Calculated properties

Crystal & Space group & System & Method & Remark & Energy barrier E$_{b}$ [eV] \\
\hline
Ir & Fm-3m & jump of one host Ir atom into a neighboring Ir vacancy, 2.72 Å jump with fractional vector 0, 0.5, 0.5 & RPBE & not checked against measurements & 2.48 \\
AuAl & P21/m & jump of one host Au atom into a neighboring Au vacancy, 2.96 Å jump with fractional vector 0.38, -0.5, 0.04, from the 2e Au site whose nearest neighbor is Al at 2.61 Å to an equivalent one, cell with β = 92° & r2SCAN & not checked against measurements & 0.98 \\
zirconium disilicide (ZrSi$_{2}$) & Cmcm & vacancy-mediated Zr self-diffusion jump, migration path of 3.69 Å, initial-to-final site vector (-1, 0, 0) in crystal coordinates & PBEsol & not checked against measurements & 5.35 \\
W & Im-3m & jump of one solute Al atom into a neighboring W vacancy, 2.74 Å jump with fractional vector 0.5, 0.5, 0.5 & PBEsol & not checked against measurements & 0.59 \\
Ru$_{2}$Si & Pnma & vacancy-mediated Si self-diffusion jump, migration path of 3.25 Å, initial-to-final site vector (0.4, -0.5, 0.2) in crystal coordinates & RPBE & not checked against measurements & 3.05 \\
silver (Ag) & Fm-3m & impurity-diffusion jump of one platinum atom into a neighboring silver vacancy, migration path of 2.9 Å, initial-to-final site vector (0, 0.5, 0.5) in crystal coordinates & RPBE & not checked against measurements & 0.95 \\
calcium disilicide (CaSi$_{2}$) & R-3m & vacancy-mediated Si self-diffusion jump, 3.87 Å hop between symmetry-equivalent Si sites (Wyckoff 6c, shortest bond Si–Si 2.43 Å), jump vector (0, 1, 0) in fractional coordinates & r2SCAN & not checked against measurements; the jump passes through an intermediate minimum & 1.43 \\
ruthenium (Ru) & P6$_{3}$/mmc & impurity-diffusion jump of one zinc atom into a neighboring ruthenium vacancy, migration path of 2.7 Å, initial-to-final site vector (1, 1, 0) in crystal coordinates & r2SCAN & not checked against measurements & 0.87 \\
iridium monosilicide (IrSi) & Pnma & vacancy-mediated Ir self-diffusion jump, migration path of 2.83 Å, initial-to-final site vector (-0.5, 0, 0.09) in crystal coordinates & r2SCAN & not checked against measurements; the crystal distorts easily, so it may depend on the cell; may depend on the cell's size; another atom leaves its site on the way & 2.76 \\
aluminum (Al) & Fm-3m & impurity-diffusion jump of one titanium atom into a neighboring aluminum vacancy, migration path of 2.83 Å, initial-to-final site vector (0, 0.5, 0.5) in crystal coordinates & RPBE & not checked against measurements & 1.16 \\
Os$_{2}$Al$_{3}$ & I4/mmm & vacancy-mediated Os self-diffusion jump, migration path of 3.03 Å, initial-to-final site vector (0, 0, 0.21) in crystal coordinates & RPBE & not checked against measurements & 2.29 \\
tantalum (Ta) & Im-3m & impurity-diffusion jump of one chromium atom into a neighboring tantalum vacancy, migration path of 2.86 Å, initial-to-final site vector (0.5, 0.5, 0.5) in crystal coordinates & PBEsol & not checked against measurements & 0.82 \\